Q: What does r²SCAN+rVV10 give for Rh2Sb2Se5 (space group Cm) (no spin)?
A: The volume is 24.3 Å³ per atom.

Task: estimate the r²SCAN+rVV10 result for orthorhombic MoTaSe4 (space group Pmmn) (no spin).
Answer: volume 21.4 Å³ per atom